Calculated properties

We ran one-shot HSE06 on r²SCAN+rVV10 orbitals and geometries on a freestanding (010)-oriented HfO2 thin film 6 cation layers thick, cut from the ferroelectric orthorhombic Pca2_1 phase (polarization along c, 2×1 supercell, unpassivated, 1 Si on Hf sites per 53 Å², in the central layers) (remark: not checked against measurements) and found that its Si substitution energy referenced to α-cristobalite (taken up) and monoclinic HfO2 (given off) is 1.208 eV per Si.